## cubic Ni2TiSn in Fm-3m
MS2 results
a-axis lattice constant: 6.047 angstrom
measured: a = 6.09 Å (L2_1)

## rock-salt columbium carbide in Fm-3m
B3LYP results
a-axis lattice constant: 4.499 angstrom
measured: a = 4.47 Å (face centered cubic)

## trigonal trimagnesium diantimonide (Mg3Sb2) in P-3m1
revTPSS results
a-axis lattice constant: 4.564 angstrom
unit-cell parameter c: 7.216 angstrom
measured: a = 4.573, c = 7.229 Å (D5_2)

## skutterudite iridium triantimonide
revTPSS results
a-axis lattice constant: 9.279 angstrom
measured: a = 9.247 Å (skutterudite, polycrystal, Rietveld X-ray diffraction)